Computed values

HSE06 gives an O vacancy near the interface of Al2SiO5 on GaN(0001) (0.8 Å into the amorphous Al2SiO5 from interface 1, the Ga face, (0001), of GaN against Al2SiO5) (remark: one site in one model; shallow levels aren't counted; a lower structure may be missing) a stable charge with the Fermi level at the VBM of GaN of 2 e and a stable charge with the Fermi level at the CBM of GaN of 0.00 e.